DFT results

Within r2SCAN, Be₂SrGe₂O₇ in Pmn2₁, No. 31 is found to have a magnetic moment per atom of 0.00 μ_B/atom.
Within PBE force theorem, Ir₂Mn₆N in P4/mmm, No. 123 (transition: Curie) is found to have a Weiss constant θ from force-theorem Jij of -1609 K.
Within PBE, GdCs₅O₄ in R3, No. 146 is found to have a crystal density of 4.82 g/cm^3, an E_hull (compound itself excluded from the hull) of 6 meV per atom and an atomisation energy per atom of 3.59 eV atom⁻¹.
Y2Co15Zn2 in R-3m was studied in r2SCAN, where its atomic volume equals 12.9 Å^3/atom.